DFT results

At the HSE06 level, Te on Se's site in MgZnSe2 (space group P-4m2) (an ordered alloy, with the pure elements as reservoirs) (remark: not checked against measurements) shows a formation energy with Fermi level in mid gap of 0.88 eV, a most stable charge with Fermi level in mid gap of 0.00 e, a formation energy with Fermi level at valence band top (charge +2) of 0.80 eV and a formation energy with Fermi level at valence band top (charge 0) of 0.88 eV. According to rev-vdW-DF2 with HSE06 band edges, Pt in an interstitial position (Pt_i) in rock-salt PbS (atoms exchanged with reservoirs of the pure elements) (remark: a lower state may be missing; not checked against measurements) has a formation energy with Fermi level in mid gap of 1.35 eV and a most stable charge with Fermi level in mid gap of 0.00 e.